Computed values

formula & space group & system & functional & remark & result \\
\hline
(Al, Ta) co-doped rutile TiO$_2$ with 1 Al and 1 Ta on Ti sites in 8 formula units & - & lowest-energy config. found, (001) film, ε$_{biaxial}$ = 0%, SG Cm, ideal rutile axes a ≤ b & r2SCAN+rVV10 & not checked against measurements; undoped rutile TiO2 comes out much too soft; includes local shifts around the defects & mean Ti polar displacement along the a axis 0.020 angstrom; b component of the average Ti polar displacement 0.020 angstrom; mean polar displacement Δ_Ti along c 0.033 angstrom \\
3C-SiC & F-43m & C on Si's site, 3C polytype, charge 0, Td symmetry, local vibrational mode: the highest of 2, mostly of atoms other than the defect's C, in a phonon gap & RPBE at r2SCAN's lattice & its lab check passed, but had no case like this & harmonic vibrational frequency 715 cm⁻¹ \\
amorphous HfO2 with 6.7 OH per nm² & - & C atom (bonded to 2 H and 2 C; 0.3 Å above the adsorbate-free surface's top heavy atom) of intact adsorbed BuSH, coverage 0.84 per nm² & r2SCAN ΔSCF on r2SCAN+rVV10 geometries & not checked against measurements; one small patch, and a learned potential made the glass & core-level C 1s binding-energy shift (relative to C bonded to 2 H and 2 C in gaseous BuSH, 1.52 and 1.53 Å from its heavy neighbours) -0.91 eV; initial-state part of the C 1s shift (relative to C bonded to 2 H and 2 C in gaseous BuSH, 1.52 and 1.53 Å from its heavy neighbours) 0.13 eV; final-state (screening) part of the C 1s shift (relative to C bonded to 2 H and 2 C in gaseous BuSH, 1.52 and 1.53 Å from its heavy neighbours) -1.04 eV \\
HfF$_4$(100) surface & - & reaction HfBr4* → Hf vacancy + HfBr4(g) at a top Hf atom (originally bonded to 6 F), 1.52 nm² slab cell & HSE06-D3(BJ)//r2SCAN+rVV10 & not checked against measurements; a state may be metastable & E$_{des}$(etch product) 1.93 eV \\
gaseous ZrClBr & - & name: bromochlorozirconium & ωB97M-V without VV10//ωB97X-D3(BJ) & not checked against measurements & average static electronic dipole polarizability 14.8 Å3 \\
amorphous Al2O3 with 7.2 OH per nm² & - & reaction [C2H3O2]* + MoO2Br2 → Br* + [C2H3O2]MoO2Br* at a full inhibitor layer of acetic acid (bound by AcOH + OH* → C2H3O2* + H2O; 5.4 per nm²), 1.11 nm² cell & rev-vdW-DF2//r2SCAN+rVV10 & not checked against measurements; from a constrained structure, not a true saddle; one patch of a glass that a learned potential made; the reference layer relaxed to a lower form; the slab has a lower form & transition-state level, with the zero of energy at the separated reactants 0.66 eV; barrier height measured from the adsorbed state 1.36 eV \\
YAl3N4 & Cm & Ge on Y's site, an ordered alloy & HSE06 hybrid DFT & this method missed its lab check & highest stable charge state 1 e; lower limit of the stable charge states 0.00 e \\
Si(100)-(2×1):H surface (one H per dimer atom) after substitution of F for H at 0.8 sites/nm² & - & recoil ejection of SiF from the surface, one run with SiF recoiling as a unit at an initial 8.685 eV along the outward normal, bound to the surface by 3 Si–Si bonds, its Si starting 1.51 Å below the uppermost atom, 1.18 nm² supercell at 0 K & r2SCAN molecular dynamics & - & mag. moment on the SiF (atomic spheres, 103.3 fs) 0.00 μB; mag. moment on the SiF (atomic spheres, 131.8 fs) 0.22 μB \\
reaction C$_2$HF(g) + e⁻ → C$_2$H⁺(g) + F⁻(g) + e⁻ & - & parent molecule: fluoroacetylene & CCSD(T)//ωB97X-D3(BJ) & not checked against measurements & thermodynamic energy threshold E$_{thr}$ at 0 K 13.77 eV \\
gas-phase reaction WO(OiPr)4 → WO(OH)(OiPr)3 + propene & - & - & transition-state theory on PBE0-D3(BJ) & not checked against measurements & common logarithm of the unimolecular rate coefficient in the high-pressure limit (s⁻¹), 200 °C -11.0; common logarithm of the unimolecular rate coefficient in the high-pressure limit (s⁻¹), 300 °C -6.7; common logarithm of the unimolecular rate coefficient in the high-pressure limit (s⁻¹), 400 °C -3.6 \\
Zn(iPr)2 adsorbed on α-cristobalite SiO2(101) with 4.9 single silanols per nm² & - & undissociated, 0.61 molecules/nm² & ωB97M-V//r2SCAN+rVV10 & the same calculation in r2SCAN+rVV10 missed its lab check & electronic adsorption energy ΔE$_{ads}$, exothermic negative -0.79 eV \\
low-density a-InGaZnO$_4$ model with ρ = 5.24 g·cm⁻³ & - & Ga atom (bonded to 4 O; 3.73 Å from the defect) at interstitial H (charge -1; as a hydroxyl; nearest metals Ga at 2.5 Å, Zn at 2.5 Å, In at 2.7 Å, Zn at 3.0 Å and In at 3.1 Å) & LAK on r2SCAN geometries & such values missed their lab check; a learned potential made the glass; it may ionize in a larger cell; metals trap two of the electrons, and in HSE06 such forms are almost never as stable as charge +1; includes a lasting rearrangement of the glass & nuclear quadrupole coupling constant C_Q of ⁷¹Ga 14.4 MHz \\
β-Si3N4 & P63/m & Y on Si's site, charge -2, spin 1/2, about Cs symmetry, nucleus: N with 3 Si at 1.71 to 1.76 Å, 3.25 Å from the atom with the most spin & HSE06 hybrid DFT & this charge is never the stable one & p contribution to the site's PAW-sphere spin magnetisation 0.024 electrons \\
In-P bond breaking by HCl(aq) in InP modeled as an InCl$_2$(H$_2$O)-PH$_2$ cluster & - & explicit solvation by 3 extra waters, 1 molar etchant in preassociated form, bond from metal to entering group formed first & PBE0-D3(BJ)/SMD//B3LYP-D4 & this method missed its lab check; includes the metal's uptake of water; the metal may hold too few waters & Gibbs free energy of association of the separated reactants into the reactant complex at 25 °C 11.9 kJ mol⁻¹; Gibbs free energy of the first transition state (In-Cl bond formation) relative to the separated reactants at 25 °C 23.2 kJ mol⁻¹; G$_{rel}$ of the 1st intermediate (intact bond, new metal-bound group other than H2O, T = 25 °C, referenced to separated reactants) -22.3 kJ mol⁻¹; TS2 free energy referenced to the free reactants (H-transfer step, T = 25 °C) 19.3 kJ mol⁻¹; G(INT2) − G(separated reactants) at 25 °C (bond intact, new non-aqua ligand on the metal) -15.4 kJ mol⁻¹; G$_{rel}$ of the 3rd TS (In-P bond-breaking step, T = 25 °C, zero at isolated reactants) 4.0 kJ mol⁻¹ \\
adsorbed TaCl$_4$ on Si-terminated TaSi$_2$(10-12) & - & - & RPBE//rev-vdW-DF2 & the same calculation in rev-vdW-DF2 missed its lab check; some starts fell apart, so it may be short-lived & adsorbate binding energy (negative = attractive) -0.94 eV; energy of formation from Ta(s), HCl(g) and H$_2$(g) -3.31 eV \\
P21/c monoclinic phase of HfO$_2$ with Si dopants occupying 18.8% of cation sites & - & fully relaxed Hf$_{26}$Si$_6$O$_{64}$ supercell, one special quasi-random structure & r2SCAN+rVV10 & not checked against measurements; the monoclinic phase is strongly distorted & pseudocubic lattice parameter, shortest axis 4.999 angstrom; median of the three pseudocubic lattice parameters 5.035 angstrom; longest pseudocubic lattice constant 5.298 angstrom \\